First-principles data

1. trimolybdenum silicide (space group Pm-3n), Ge substitutional on Si (Ge_Si), chemical potentials bounded by the elemental phases or spontaneous vacancy formation, competing compounds not considered: RPBE on r²SCAN geometries (remark: not checked against measurements) solution energy (Mo-rich, Ge from bulk Ge) -0.52 eV, solution energy (Si-rich, Ge from bulk Ge) 0.70 eV
2. vanadium aluminium carbide (space group P6_3/mmc), Be substitutional on Al (Be_Al): optB86b-vdW on r²SCAN geometries (remark: not checked against measurements) solution energy (against bulk Be and bulk Al) 0.99 eV
3. molybdenum hemicarbide (space group Pbcn), O bound to the C vacancy, O coordinated by 6 Mo, vacancy formation energy included, O from H2O releasing H2, removed C referenced to elemental C: RPBE on rescaled r²SCAN geometries (remark: not checked against measurements) solution energy (without zero-point energy) 2.21 eV, solution energy (with zero-point energy from r2SCAN) 1.98 eV
4. extra Fe atom in organosilicate glass (SiCOH), CH2 bridge fraction 25%, total charge +2, E_F halfway between the band edges, sample mean over cells with the metal at each cell's lowest-energy site: PBEsol on r²SCAN geometries (remark: not checked against measurements; the glass is a bond-switching model) solution energy (against bulk Fe) 5.47 eV, solution energy (against a free Fe atom) -0.19 eV
5. HfB2 (space group P6/mmm), interstitial Li: r2SCAN meta-GGA (remark: not checked against measurements; may not be converged with the cell's size) solution energy (against bulk Li) 6.67 eV
6. Ru atom dissolved interstitially in amorphous SiBCN with 8% H content, total charge +1, E_F halfway between the band edges, sample mean over cells with the metal at each cell's lowest-energy site: HSE06 on r²SCAN geometries (remark: not checked against measurements; the glass is a bond-switching model; the guest binds to a flaw of the glass in some cells; the glass settled further in some cells; charge or spin leaves the guest in some cells) solution energy (against a free Ru atom) -3.99 eV
7. MoP (space group P-6m2), Ag on P's site: optB86b-vdW on r²SCAN geometries (remark: not checked against measurements) solution energy (against bulk Ag and bulk P) 3.90 eV
8. tantalum disilicide (space group P6_222), P bound to the Ta vacancy, 7 Si and 2 Ta around P, counting Ta vacancy formation relative to pure Ta, P supplied by PH3 with loss of H2: r2SCAN meta-GGA (remark: not checked against measurements) solution energy (without zero-point energy) 4.66 eV, solution energy (with zero-point energy) 4.46 eV
9. added Co atom in a-Al3O3N, total charge -1, E_F halfway between the band edges, sample mean over cells with the metal at each cell's lowest-energy site: PBEsol on r²SCAN geometries (remark: not checked against measurements; a learned potential made the glass) solution energy (against bulk Co) 4.70 eV, solution energy (against a free Co atom) -1.12 eV
10. vanadium mononitride (space group P-6m2), Pd substitutional on vanadium (Pd_V): r2SCAN meta-GGA (remark: not checked against measurements) solution energy (against bulk Pd and bulk V) 5.67 eV
11. cobalt monoaluminide (space group Pm-3m), Br bound to the Co vacancy, 8 Al and 6 Co around the Br atom, energy to form the vacancy counted, Br2 gas as the Br source, removed Co placed in a pure Co reservoir: PBEsol on rescaled r²SCAN geometries (remark: not checked against measurements; run without spin, though r2SCAN would give the crystal moments) solution energy (without zero-point energy) 5.18 eV, solution energy (with zero-point energy from r2SCAN) 5.20 eV
12. added Si atom in a-TaB2, seeded in the largest open-volume sites and relaxed, site-averaged: r2SCAN meta-GGA (remark: not checked against measurements; a learned potential made the glass) solution energy (against bulk Si) 1.14 eV
13. niobium trialuminide (space group I4/mmm), K substitutional on Al (K_Al), most stable of the symmetry-inequivalent sites, chemical-potential limits from the pure elements or the onset of spontaneous vacancies, other compounds neglected: optB86b-vdW on r²SCAN geometries (remark: not checked against measurements) solution energy (Nb-rich, K from bulk K) 4.46 eV, solution energy (Al-rich, K from bulk K) 5.02 eV
14. cobalt metal (space group Fm-3m), S interstitial defect (S_i), ferromagnetic, energetically preferred site, S with 6 Co neighbors, S referenced to gas-phase S2: r²SCAN on rescaled RPBE geometries (remark: not checked against measurements; this functional tends to overestimate metals' moments) solution energy (without zero-point energy) 2.39 eV, solution energy (with zero-point energy from RPBE) 2.45 eV
15. Ni2Al3 (space group P-3m1), Os on Al's site, the lowest of the inequivalent sites: r2SCAN meta-GGA (remark: not checked against measurements) solution energy (against bulk Os and bulk Al) 2.44 eV
16. ruthenium oxide (space group P4_2/mnm), S bound to the O vacancy, 3 Ru and 1 O around S, counting O vacancy formation relative to pure O, S supplied by H2S with loss of H2: RPBE on rescaled r²SCAN geometries (remark: not checked against measurements; run without spin, though r2SCAN would give the crystal moments) solution energy (without zero-point energy) 2.83 eV, solution energy (with zero-point energy from r2SCAN) 2.78 eV